Within r2SCAN on HSE06 geometries, a Ta interstitial in diamond cubic silicon (charge +1, spin 1, about C3v symmetry, nucleus: Si with 4 Si at 2.34 to 2.35 Å, 4.54 Å from the atom with the most spin, mean of 6 alike) (remark: the ground state is unsure; sensitive to the k-mesh; the isotropic part lacks core polarization) is found to have a ²⁹Si isotropic hyperfine coupling constant of -5.84 MHz and a b(²⁹Si) (A∥ = a + 2b) of -0.12 MHz.